First-principles data

Li3 P1 Se4 (Pmn21) by r2SCAN+rVV10 -> calculated band gap 2.23 eV
Cl2 Nb1 O2 Tl1 (Amm2) by DD-RSH-CAM with spin-orbit coupling -> calculated band gap 4.10 eV
In2 N4 W1 (Fd-3m) by hybrid DFT (HSE06) -> calculated band gap 2.65 eV
Al1 Be3 N7 Ti4 (P3m1) by DFT (PBEsol) -> calculated band gap 0.00 eV
Ba2 Nb9 O32 Ta5 W1 (P1) by DFT (r2SCAN) -> calculated band gap 0.21 eV
O11 Sc2 Si4 (C2/c) by DFT (r2SCAN) -> calculated band gap 5.17 eV
ScRuNOF6 (Cm) by optB86b-vdW -> calculated band gap 1.84 eV
Fe4 Hf1 Zr1 (F-43m) by DFT (r2SCAN) -> calculated band gap 0.00 eV
NaBi2CuTe4 (R3m) by r2SCANh -> calculated band gap 1.09 eV
As4 Cd1 (P21/c) by hybrid DFT (HSE06) -> calculated band gap 0.20 eV
Ga2 In1 Se4 (Cc) by DFT (r2SCAN) -> calculated band gap 1.86 eV
Li2 N4 W1 Zr1 (Pc) by hybrid DFT (HSE06) -> calculated band gap 2.73 eV
MnAg3 (Pm-3m) by DFT (r2SCAN) -> calculated band gap 0.00 eV
Bi1 S3 Sc1 (Pnma) by an optimally tuned hybrid with spin-orbit coupling -> calculated band gap 2.08 eV
KMgPO4·H2O (Pmn21) by hybrid DFT (HSE06) -> calculated band gap 6.96 eV
Al1 As4 Cu1 Si2 (Pc) by DD-r2SCANH with spin-orbit coupling -> calculated band gap 1.30 eV
In1 S4 (I-4) by hybrid DFT (HSE06) -> calculated band gap 2.82 eV
YAsO3 (P21/c) by r2SCAN+rVV10 -> calculated band gap 4.24 eV
In5 S9 Sc1 (P63cm) by TASK -> calculated band gap 1.85 eV
K1 Mo2 N12 Nb1 Si6 (P63/mcm) by DFT (r2SCAN) -> calculated band gap 1.93 eV
Cl2 Th1 (P63/mmc) by hybrid DFT (HSE06) -> calculated band gap 0.46 eV
Cu1 H6 Li2 Pd1 (Fm-3m) by DFT (PBEsol) -> calculated band gap 0.00 eV
Ag1 O3 Te1 (P21/m) by DD-r2SCANH with spin-orbit coupling -> calculated band gap 3.30 eV
tetragonal CeC2 (I4/mmm), no spin by DFT (r2SCAN) -> calculated band gap 0.00 eV [experiment: CeC2 (CaC2 type, I4/mmm): band gap = 0 eV (metallic, no gap)]